Simulation summary

When orthorhombic CaB2O4 in Cccm is calculated with SCAN+rVV10, the computed band gap is 6.03 eV. When orthorhombic AlIrCoTi in Pmmm is calculated with HSE06, the computed band gap is 0.00 eV. We ran revTPSS on tetragonal Co2CsP2 in I4/mmm (+1.6% strain along [001], no Poisson relaxation) and found that its computed band gap is 0.00 eV. When BSi2As in I-42d (+0.75% biaxial strain in the (001) plane) is calculated with evGW0@r2SCAN, the computed band gap is 0.65 eV. When rhombohedral Cd3MgSeTe3 in R3m is calculated with HSE06, the computed band gap is 1.64 eV. We ran HSE06 on LaPdIrGe2 in I-4m2 (on the lattice of LaCoIrGe2) and found that its computed band gap is 0.00 eV. When MgPd2O3 in C2/m (on the lattice of MgNi2O3) is calculated with optPBE-vdW, the computed band gap is 0.00 eV. When monoclinic Pd2HfLu in Pm is calculated with HSE06, the computed band gap is 0.00 eV.